DFT results

Formula & Case & Functional & Remark & ¹⁷O C_Q [MHz] \\
\hline
amorphous InGaZnO4 of low density (5.53 g/cm³) & O atom (bonded to 1 Ga and 2 Zn at 1.82 to 1.90 Å), defect-free, quenched sample 6 & LAK on r2SCAN geometries & such values missed their lab check; a learned potential made the glass & 3.72 \\